| compound | symmetry | functional | net moment [μB/atom] |
|---|---|---|---|
| ZnCdAsI | Pna2_1, No. 33 | r2SCAN+rVV10 | 0.0 |
| TaMg3N3F | Pm-3m, No. 221 | DFT (r2SCAN) | 0.0 |
| In | P6_3/mmc, No. 194 | DFT (r2SCAN) | 0.0 |
| Zn2MgP2 | Fdd2, No. 43 | r2SCAN+rVV10 | 0.0 |
| B2 AlRu | - | DFT (r2SCAN) | 0.0 |
| AlIn5I8 | F-43m, No. 216 | r2SCAN+rVV10 | 0.0 |
| ThOSe | P4/nmm, No. 129 | r2SCAN+rVV10 | 0.0 |
| Sr3TeO6 | P2_1/c, No. 14 | DFT (r2SCAN) | 0.0 |
| Pb4SrSe5 | R-3m, No. 166 | r2SCAN+rVV10 | 0.0 |
| HgZn4Si5As10 | C2 | r2SCANh | 0.0 |
| PtSc6N4 | I4/mmm | DFT (r2SCAN) | 0.0 |
| In11S16 | R-3m, No. 166 | DFT (r2SCAN) | 0.0 |